formula & space group & system & theory & remark & result \\
\hline
Ti(NMe2)4 adsorbed on bare Ru(0001) & - & coverage 0.99 per nm², intact & rev-vdW-DF2 & the same calculation in r2SCAN+rVV10 missed its lab check & binding energy to the surface (negative if bound) -3.11 eV \\
amorphous SiO2 with 4.1 OH per nm² & - & reaction O-H* + Ir(acac)3 → O-Ir(acac)2* + Hacac (Ir(acac)3 = tris(acetylacetonato)iridium) at a full inhibitor layer of (dimethylamino)trimethylsilane (bound by SiMe3(NMe2) + H* → SiC3H9* + C2H7N; 2.8 per nm²), 1.45 nm² cell, gas at 10 Pa & transition-state theory on r2SCAN+rVV10 & not checked against measurements; from a constrained structure, not a true saddle; one patch of a glass that a learned potential made; the slab has a lower form; with estimated vibrations & log10 of the probability of reaction per gas-surface collision at 250 °C -46.0 \\
amorphous phase of InGaZnO$_4$ (3 K/ps quench) & - & Zn atom (bonded to 4 O; 2.86 Å from the defect) at interstitial H (charge +1; as a hydroxyl; nearest metals Zn at 2.5 Å, In at 2.6 Å, Ga at 2.9 Å, Zn at 2.9 Å and Zn at 3.1 Å) & r2SCAN meta-GGA & not checked against measurements; a learned potential made the glass; includes a lasting rearrangement of the glass; without the cell's charged background, about 0.2 eV higher per unit of positive charge; with the core hole its sign may differ & initial-state ΔBE(Zn 1s) vs. the Zn mean in the defect-free film 0.59 eV; ΔE$_B$(Zn 1s, initial state) with respect to the same site in the defect-free cell 0.07 eV \\
clean (110) surface of tungsten & - & reaction HfCp2Cl2 → C10H9Cl2Hf* + H* (by C-H scission; HfCp2Cl2 = dichlorobis(cyclopentadienyl)hafnium) at a full inhibitor layer of acetylacetone (enol) (bound by Hacac → C5H7O2* + ½ H2; 2.7 per nm²), surface cell area 1.48 nm² & r2SCAN+rVV10 & not checked against measurements & transition-state energy relative to the separated reactants 2.34 eV; activation barrier relative to the adsorbed state 2.88 eV; inhibitor-induced shift in transition-state energy (inhibited minus uninhibited surface, each at its best site) 4.67 eV; reaction energy to the adsorbed products, relative to the separated reactants 1.59 eV \\
bare Cu(111) versus amorphous HfO2 with 6.7 OH per nm² & - & initial uptake of tetrakis(tert-butoxo)hafnium after the inhibitor acetylacetone (enol) (100 Pa; a full layer wherever it stays), precursor at 10 Pa & transition-state theory on rev-vdW-DF2//r2SCAN+rVV10 (no better than guessing on published processes) & this method missed its lab check on sticking probabilities; first steps on ideal surfaces, not a film's selectivity; one patch of a glass that a learned potential made; the limits are for a further step that takes 1 s or no time; this approach missed its lab check on selectivity; uptake on Cu(111) may be too high; uptake on HfO2 may be too low & lower limit of log10 of the uptake-rate ratio Cu(111)/HfO$_2$ at 150 °C 40.5; lower limit of log10 of the uptake-rate ratio Cu(111)/HfO$_2$ at 250 °C 31.3; upper limit of log10 of the uptake rate on Cu(111) over that on HfO$_2$ at 150 °C 49.7; upper limit of log10 of the uptake rate on Cu(111) over that on HfO$_2$ at 250 °C 41.7 \\
threefold-coordinated N with a dangling bond (bonded to two Si and one Ga) near Si$_3$N$_4$/GaN interfaces on polar GaN faces & - & 1.1 Å into the amorphous Si3N4 from interface 1, the Ga face, (0001), of GaN against Si3N4, total charge 0, reaction: N-H + H′2 → N-H′ + HH′ & r2SCAN+rVV10 & one path at one site in one model; not checked against measurements & E(initial) w.r.t. isolated passivated site (q = 0) + gas-phase H$_2$ 0.70 eV; transition-state energy E$_{TS}$ referenced to the isolated neutral passivated dangling bond and H$_2$(g) 3.66 eV; relative energy of the final state (zero = neutral passivated site alone + H$_2$ gas) 0.70 eV \\
[Zr(OH)$_6$]2− in water & - & six-coordinate octahedral, total spin 0 & ωB97M-V/SMD//B3LYP-D4 with 12 explicit outer waters & - & average total charge on the outer waters (IAO analysis) -0.78 e \\
non-crystalline Si$_3$N$_4$ with 4.3 surface NH$_2$ and 4.3 surface NH per square nanometer & - & reaction N-H* + MoF6 → N-MoF5* + HF, surface cell area 1.16 nm² & rev-vdW-DF2//r2SCAN+rVV10 & not checked against measurements; its edge-sharing tetrahedra may be unusually reactive; one patch of a glass that a learned potential made; the slab has a lower form & reaction energy to the adsorbed products, relative to the separated reactants -0.57 eV; E(separated products) − E(separated reactants) -0.33 eV; desorption energy E$_{des}$ of the gas-phase product 0.24 eV \\
Cl/Si(100)-(2×1) with Cl-Si-Si-Cl dimers & - & etch step (*Si)2(*SiCl)Si• + CHF3(g) → (*Si)2(*SiCl)SiF + CHF2(g) (the dangling bond taking F from CHF3), cell area 1.18 nm² & HSE06-D3(BJ)//r2SCAN+rVV10 & its electronic state is in doubt; its k-points omit Γ, so the gap may be too wide & calculated gap between the highest occupied and lowest unoccupied levels of the thin slab at the TS, including surface states 0.44 eV \\
CsCl-type RuAl(110) / one sheet of h-BN / CsCl-type RuAl(110) junction & - & stack given bottom to top, 5:12:5 coincidence cells, strain up to 1.4%, sequential in-plane rotations 5° then 5° of the close-packed rows relative to the layer below, sheet referenced to its zigzag rows & vdW-DF-cx & the same calculation in r2SCAN missed its lab check; an idealized interface; a layer is distorted or partly rebuilt & work of adhesion (between the h-BN and the upper RuAl) 0.95 J/m² \\
VSi2 & P6222 & free-standing 0.84 nm thick (0001) film, 4 atomic layers, 300 K, current along [10-10] & PBEsol on rescaled r2SCAN geometries & not checked against measurements & ballistic conductance per unit width for a Fermi level shift of -0.2 eV 4.84 G₀/nm; ballistic conductance per unit width for a Fermi level shift of -0.1 eV 4.94 G₀/nm; ballistic conductance per unit width for a Fermi level shift of +0.1 eV 4.91 G₀/nm; ballistic conductance per unit width for a Fermi level shift of +0.2 eV 4.48 G₀/nm \\
Si–Si cleavage step in silicon wet etching by aqueous OH⁻ with N(CH$_3$)$_4$⁺ (cluster model SiH$_2$(SiH$_3$)-SiH$_3$) & - & reactants plus 3 explicit H2O, preformed etchant complex conc. 1 M, associative mechanism & ωB97M-V/C-PCM//B3LYP-D4 & this method missed its lab check; in ωB97M-V/SMD it lies below a neighboring minimum, so is no barrier from that side & Gibbs free energy change at 25 °C from the isolated reactants to the third transition state (transfer of hydrogen) 17.3 kJ mol⁻¹ \\
a-Ga$_2$O$_3$ & - & Ga atom (neighbours O at 1.82, 1.86, 1.86 and 1.87 Å; nearest metal Ga at 3.11 Å; 4.95 Å from the defect) at an O vacancy holding one H (charge 0; as H on metal; the missing O was bonded to 3 Ga; nearest metals Ga at 1.1 Å, Ga at 1.8 Å, Ga at 3.0 Å, Ga at 3.5 Å and Ga at 3.7 Å) & HSE06 on r2SCAN geometries & not checked against measurements; a learned potential made the glass; this method's Ga and In couplings were 30 to 70% too small in two measured radicals; the isotropic part lacks core polarization; this form is never the stable one in HSE06 & isotropic hyperfine parameter for ⁶⁹Ga 11.5 MHz; smallest-magnitude principal value of the ⁶⁹Ga hyperfine tensor 10.9 MHz; intermediate-magnitude ⁶⁹Ga A-tensor principal component 11.0 MHz; principal ⁶⁹Ga HFCC (largest in magnitude) 12.6 MHz \\
an O vacancy with added N near the interface of amorphous HfO2 on amorphous In3GaZn2O8 & - & 6.4 Å into the amorphous In3GaZn2O8 from interface 1 & r2SCAN meta-GGA & one site in one model; one charge is only metastable; the glass itself may hold the carrier; includes a wider rearrangement of the stack; the same calculation in HSE06 missed its lab check & thermodynamic charge-state transition energy (+2/+1) measured from the valence band top of amorphous In$_3$GaZn$_2$O$_8$ 1.43 eV \\
CuAl2 & I4/mcm & free-standing 2.26 nm thick (110) film, 21 atomic layers, both faces Al-terminated and cut 1.35 Å above the next Al layer, 300 K, current along [001] & PBEsol on rescaled r2SCAN geometries & not checked against measurements & ballistic conductance per unit width G/W 24.4 G₀/nm; G$_{ballistic}$/A 0.833 ×10¹⁵ S/m²; specific ballistic conductance (G/A) divided by its bulk value 0.728; (σ/τ)/(σ/τ)_bulk at equal constant τ 0.560 \\
Ga-site Cu with added H close to the a-Al$_2$O$_3$/a-InGaZnO$_4$ interface & - & 1.9 Å deep in a-InGaZnO$_4$, measured from interface 1 & HSE06 hybrid DFT & one site in one model; one charge is only metastable; the glass itself may hold the carrier; this method missed its lab check & thermodynamic charge-state transition energy (0/-1) measured from the valence band top of amorphous InGaZnO$_4$ 2.96 eV \\